With DFT-LDA, we obtain for the (001) face of tin dioxide (Fd-3m) (slab thickness = 6.7 Å) an electron affinity of 5.6 eV. When SnO2 (P42/mnm) is measured, the electron affinity is 4.8 eV.

Calculations on a free-standing 2D crystal of InGa2Te3 (Cm) (2-layer slab) with rVV10 yield an electron affinity of 4.2 eV.

With rev-vdW-DF2, we obtain for a sheet of BiSF (P3m1) (3 layers) (remark: doubtful) an electron affinity of 6.8 eV.

With HSE06 hybrid DFT, we obtain for the (10-11) face of holmium oxyfluoride (R-3m) (slab thickness = 6.4 Å) an electron affinity of 2.1 eV.

Calculations on the (10-10) face of CdSnCl6 (R-3) (slab thickness = 9.0 Å) with BEEF-vdW yield an electron affinity of 6.2 eV.

Calculations on the (100) face of CaInO2Cl (C2/m) (slab thickness = 5.4 Å) with HISS yield an electron affinity of 4.5 eV.

With r2SCAN meta-GGA, we obtain for the (11-20) face of CsCdBiBr6 (P312) (slab thickness = 14.5 Å) an electron affinity of 3.6 eV.

Calculations on the (110) face of half-Heusler TiIrAs (slab thickness = 8.3 Å) with r2SCAN+SOC yield an electron affinity of 4.2 eV.

Calculations on the (110) face of InGa2Sb3 (Cmc2_1) (slab thickness = 13.0 Å) with HISS+SOC yield an electron affinity of 3.7 eV.

Calculations on a free-standing 2D crystal of Sn2PtSe6 (P-31m) (4-layer slab) with HSEsol yield an electron affinity of 4.6 eV.

With DFT (PBEsol), we obtain for the (010) face of Ba2ZnAsSb (P2_1/m) (slab thickness = 11.5 Å) an electron affinity of 2.9 eV.

Calculations on the (11-20) face of Rb2NaIrCl6 (P-3m1) (slab thickness = 14.0 Å) with r2SCAN meta-GGA yield an electron affinity of 3.6 eV.

Calculations on the (10-10) face of Ba2NF (R-3m) (slab thickness = 3.4 Å) with r2SCAN meta-GGA yield an electron affinity of 1.4 eV.

Calculations on a free-standing 2D crystal of InGa2TeSe2 (Cm) (thickness 1 layer) with HSE12s (remark: doubtful) yield an electron affinity of 3.7 eV.

Calculations on the (010) face of ordered Mg0.5Cd0.5S0.25Te0.75 (Cm) (slab thickness = 8.9 Å) with DFT (PBEsol) yield an electron affinity of 3.7 eV.

Calculations on the (110) face of zinc oxide (I4/m) (slab thickness = 17.4 Å) with r2SCAN meta-GGA yield an electron affinity of 4.3 eV. When ZnO (P63mc) is measured, the electron affinity is 4.4 eV (approximate value).

With LAK, we obtain for a free-standing 2D crystal of Hf2TiS5Se an electron affinity of 5.4 eV.

Calculations on the (100) face of ordered CdS0.4Te0.6 (Imm2) (slab thickness = 4.4 Å) with GAM yield an electron affinity of 3.5 eV.

Calculations on a (110) thin film of Na2LiCoH6 (≈7-Å-thick layer) with DFT (PBEsol) yield an electron affinity of 2.8 eV.

With LAK, we obtain for a free-standing 2D crystal of InGaS3 (Cmc2_1) (2-layer slab) an electron affinity of 4.3 eV.

Calculations on the (010) surface of AuBiO2 (P21/m) (10.9 Å film) with r2SCAN+D3(BJ) yield an electron affinity of 3.4 eV.

Calculations on the (100) face of Pb2SnSSe2 (Imm2) (slab thickness = 8.4 Å) with N12 yield an electron affinity of 3.1 eV.

With HSE06 hybrid DFT, we obtain for the (010) surface of YAlN2 (Pna21) (3.5 Å film) an electron affinity of 1.6 eV.

Calculations on a free-standing 2D crystal of CdSn2O2Br2 with DFT (PBEsol) yield an electron affinity of 3.3 eV.